Calculated properties

BaYCuSe3 (Cmcm) (-2% biaxial strain in the (001) plane) was studied in DFT (r2SCAN), where its wavenumber of the lowest-lying optical phonon at the Brillouin zone centre (negative if imaginary) equals 50.93 cm⁻¹, its average ε_∞ equals 6.833 and its long-wavelength index of refraction (isotropic average) equals 2.614. AlAuMgCa (No. 36) was studied in DFT (PBEsol), where its DOS near E_F (about ±0.2 eV) equals 0.436 states/eV per atom, its polycrystalline shear modulus in the Voigt-Reuss-Hill approximation equals 29.10 GPa, its E_Hill equals 75.03 GPa, its Poisson's ratio (Voigt–Reuss–Hill average) equals 0.289, its polycrystalline P-wave velocity equals 4.187 km/s and its transverse acoustic velocity v_T in polycrystalline form equals 2.280 km/s.